Calculations on HF adsorbed on the clean α-Al2O3(0001) surface (coverage 0.73 per nm², reacted: split into F (on Al) and H (on O), 1 F-H bond opened) with rev-vdW-DF2//r²SCAN+rVV10 (remark: not checked against measurements) yield a reactive adsorption energy from the gas (negative if exothermic) of -2.28 eV. With rev-vdW-DF2//r²SCAN+rVV10, we obtain for XeF2/hydroxylated anatase TiO2(001), terminal OH density 4.7 nm⁻² (coverage 0.78 per nm², reacted: split into Xe (unbound) and 2 × F (on Ti), 2 Xe-F bonds opened) (remark: not checked against measurements; the real surface's reconstruction is left out; other products may be lower) a reactive adsorption energy from the gas (negative if exothermic) of -1.63 eV. With vdW-DF2, we obtain for ethanethiol adsorbed on clean Ni(111) (coverage 1.20 per nm², reacted: split into C2H5S (on Ni) and H (on Ni), 1 S-H bond opened) (remark: the same calculation in r2SCAN+rVV10 missed its lab check; other products may be lower) a reactive adsorption energy from the gas (negative if exothermic) of -1.41 eV. With vdW-DF2, we obtain for HfCl4 adsorbed on W(110), with half a layer of O in threefold hollows (2×1) (coverage 0.88 per nm², reacted: split into HfCl3 (on O and W) and Cl (on W), 1 Hf-Cl bond opened) (remark: not checked against measurements; other products may be lower) a reactive adsorption energy from the gas (negative if exothermic) of -1.27 eV. Calculations on acetone adsorbed on Si(100)-(2×1), with one H on each dimer atom (coverage 0.85 per nm², reacted: C3H7O (with H from the surface, on Si)) with ωB97M-V//r²SCAN+rVV10 (remark: not checked against measurements; other products may be lower) yield a reactive adsorption energy from the gas (negative if exothermic) of -1.76 eV. Calculations on ClF3 on O-capped TiN(111), one full O layer on the next layer's N sites (coverage 1.08 per nm², reacted: split into FCl (unbound) and 2 × F (on Ti), 2 Cl-F bonds opened) with rev-vdW-DF2 (remark: not checked against measurements; an idealized termination; other products may be lower) yield a reactive adsorption energy from the gas (negative if exothermic) of -6.38 eV. With r²SCAN+rVV10, we obtain for Zr(NMe2)4 adsorbed on β-Si3N4(0001) with 6.0 F and 6.0 NH per nm² (coverage 0.67 per nm², reacted: split into ZrC6H18N3F (with F from the surface, unbound) and C2H6N (on Si), 1 Zr-N bond opened) (remark: not checked against measurements; other products may be lower) a reactive adsorption energy from the gas (negative if exothermic) of -1.41 eV. Calculations on the TMA precursor adsorbed on bare Ru(10-10) (coverage 1.09 per nm², reacted: split into AlCH3 (on Ru) and 2 × CH3 (on Ru), 2 Al-C bonds opened) with rev-vdW-DF2 (remark: the same calculation in r2SCAN+rVV10 missed its lab check; counts from the monomer, though the vapour can be largely dimers; other products may be lower) yield a reactive adsorption energy from the gas (negative if exothermic) of -3.57 eV. With HSE06-D3//r²SCAN+rVV10, we obtain for hexafluorobutadiene adsorbed on bare AlN(10-10) (coverage 1.08 per nm², reacted: split into 3 × F (on Al) and C4F3 (on Al and N), 3 C-F bonds opened) (remark: not checked against measurements; other products may be lower) a reactive adsorption energy from the gas (negative if exothermic) of -9.43 eV. With rev-vdW-DF2//r²SCAN+rVV10, we obtain for GaMe3 adsorbed on Ge(100)-(2×1), with one Cl on each dimer atom (coverage 0.78 per nm², reacted: split into GaC2H6Cl (with Cl from the surface, unbound) and CH3 (on Ge), 1 Ga-C bond opened) (remark: not checked against measurements; other products may be lower) a reactive adsorption energy from the gas (negative if exothermic) of -1.35 eV. With ωB97M-V//r²SCAN+rVV10, we obtain for hexafluoroacetylacetone (enol) adsorbed on amorphous SiO2 with 4.1 Si-CH3 per nm² (coverage 0.69 per nm², reacted: C6H5O2F6 (with CH3 from the surface, on Si)) (remark: not checked against measurements; one small patch, and a learned potential made the glass; other products may be lower) a reactive adsorption energy from the gas (negative if exothermic) of -1.80 eV. With ωB97M-V//r²SCAN+rVV10, we obtain for acetic acid adsorbed on hydroxylated hexagonal La2O3(0001), with 10.0 OH per nm² (coverage 0.83 per nm², reacted: split into C2H3O2 (on La) and H (on O), 1 O-H bond opened) (remark: not checked against measurements; one of several forms of this termination; the surface is metastable, as it has a lower form; other products may be lower) a reactive adsorption energy from the gas (negative if exothermic) of -1.90 eV. With RPBE-D3//r²SCAN+rVV10, we obtain for InMe3 adsorbed on fluorinated rutile SnO2(110), with 4.7 terminal F and 4.7 bridging F per nm² (coverage 0.78 per nm², reacted: split into InC2H6 (on F) and CH3 (on F), 1 In-C bond opened) (remark: not checked against measurements; electrons probably enter the slab's conduction band, so it's sensitive to the cell and method; depends on the slab's thickness) a reactive adsorption energy from the gas (negative if exothermic) of -2.57 eV. With r²SCAN+rVV10, we obtain for GaMe3 adsorbed on fluorinated wurtzite ZnO(10-10), with 11.9 F per nm² (coverage 0.75 per nm², reacted: split into GaC2H6 (on F and O) and CH3 (on Zn), 1 Ga-C bond opened) (remark: not checked against measurements; the surface is metastable, as it has a lower form; other products may be lower) a reactive adsorption energy from the gas (negative if exothermic) of -1.56 eV. Calculations on PhSH adsorbed on bare Co(0001) (coverage 1.19 per nm², reacted: split into C6H5S (on Co) and H (on Co), 1 S-H bond opened) with rev-vdW-DF2 (remark: the same calculation in r2SCAN+rVV10 missed its lab check; other products may be lower) yield a reactive adsorption energy from the gas (negative if exothermic) of -3.46 eV. With ωB97M-V//r²SCAN+rVV10, we obtain for Si(nPr)Cl3 adsorbed on hydroxylated monoclinic ZrO2(-111), with 4.5 bridging OH per nm² (coverage 0.75 per nm², reacted: split into SiC3H7Cl2 (on O and Zr) and Cl (on Zr), 1 Si-Cl bond opened) (remark: not checked against measurements; other products may be lower) a reactive adsorption energy from the gas (negative if exothermic) of -2.60 eV.